With RPBE, we obtain for H2 on the bare titanium (0001) surface (0.84 intact molecules per nm²) (remark: the slab's magnetism is unchecked; at best metastable, as a reacted form is lower in r2SCAN+rVV10) a closest bonding distance of adsorbate H to surface Ti of 2.01 Å. Calculations on atomic H adsorbed on bare TiN(100) (coverage 0.86 per nm²) with RPBE yield a closest bonding distance of adsorbate H to surface Ti of 1.78 Å.